First-principles data

Task: estimate the DFT-HSE06 result for a (110)-oriented SnZr8 surface (I4/mmm) (20.4 Å thick film).
Answer: E_vac − EF 3.89 eV

Q: What does DFT-r2SCAN give for a (11-20)-oriented nickel carbide surface (P6322) (11.3 Å thick film)?
A: The E_vac − EF is 4.56 eV.

Task: estimate the MS-B86bl result for a thin film exposing the (100) face of AlPdMg4 (~10 Å thick, outermost Mg replaced by Ag).
Answer: E_vac − EF 4.22 eV

Task: estimate the rev-vdW-DF2 result for the (100) surface of CaRuIrSi2 (I-4m2) (4.1 Å film).
Answer: E_vac − EF 4.35 eV

Task: estimate the DFT-r2SCAN result for the (001) surface of Sr3ZnIn (Cmcm) (5.6 Å film).
Answer: E_vac − EF 2.75 eV

Q: What does DFT-HSE06 give for a (110)-oriented ordered RuGe0.25Si0.75 surface (P4/mmm) (4.1 Å thick film)?
A: The E_vac − EF is 4.78 eV.

Q: What does DFT (LDA) give for a (100)-oriented CdPdCa surface (Pnma) (10.8 Å thick film)?
A: The E_vac − EF is 4.30 eV.

Q: What does DFT (LDA) give for a (010)-oriented AlInSr3Si2 surface (Imm2) (4.8 Å thick film)?
A: The E_vac − EF is 1.18 eV.

Task: estimate the DFT-HSE06 result for a (100) film of YAu (about 11 Å thick, with Pd for the outermost Au).
Answer: E_vac − EF 3.41 eV

Task: estimate the DFT-HSE06 result for a (110)-oriented Sn2In3Au3 surface (Pmm2) (7.1 Å thick film).
Answer: E_vac − EF 4.28 eV

Task: estimate the DFT (LDA) result for a (001)-oriented Ni3CoFe surface (Cmcm) (13.9 Å thick film).
Answer: E_vac − EF 4.77 eV

Q: What does DFT-HSE06 give for the (110) surface of WCu4Al3 (P4/mmm) (9.7 Å film)?
A: The E_vac − EF is 4.39 eV.

Task: estimate the DFT-HSE06 result for a (100)-oriented In2Ba3Ge2 surface (Immm) (6.7 Å thick film).
Answer: E_vac − EF 2.67 eV

Q: What does MS-B86bl give for a thin film exposing the (110) face of Pd2ScY (~7 Å thick, outermost Pd replaced by Pt)?
A: The E_vac − EF is 3.27 eV.

Task: estimate the DFT-PBEsol result for a (010)-oriented Ag4Pd3 surface (Immm) (5.9 Å thick film).
Answer: E_vac − EF 4.80 eV

Task: estimate the r2SCAN+SOC result for a (100)-oriented Mo4TaTi surface (Cmmm) (8.9 Å thick film).
Answer: E_vac − EF 4.52 eV

Q: What does DFT-r2SCAN give for a (11-20)-oriented BiCaBa2O6 surface (R-3) (6.1 Å thick film)?
A: The E_vac − EF is 5.83 eV.

Task: estimate the DFT-PBEsol result for the (110) surface of Ag6ZnSn2 (Immm) (11.4 Å film).
Answer: E_vac − EF 4.44 eV

Q: What does DFT-HSE06 give for a thin film exposing the (001) face of GaZn2Ag8 (film thickness ~12 Å, plane indexed on the ordered lattice, Mg replacing the outermost Ag atoms)?
A: The E_vac − EF is 3.53 eV.

Q: What does DFT-PBEsol give for a (001)-oriented AuNiY surface (P21/c) (13.7 Å thick film)?
A: The E_vac − EF is 3.92 eV.

Q: What does HSEsol give for a (001)-oriented MgSrGe3 surface (Cmcm) (4.0 Å thick film)?
A: The E_vac − EF is 3.81 eV.

Task: estimate the DFT (LDA) result for a (101)-oriented Nb5Te4 surface (I4/m) (10.3 Å thick film).
Answer: E_vac − EF 4.18 eV

Task: estimate the DFT-r2SCAN result for a (001)-oriented AgCo4Se8 surface (F-43m) (10.0 Å thick film).
Answer: E_vac − EF 5.48 eV

Task: estimate the DFT-HSE06 result for a (100)-oriented Al2Pt5Mg surface (I4/mmm) (10.0 Å thick film).
Answer: E_vac − EF 4.73 eV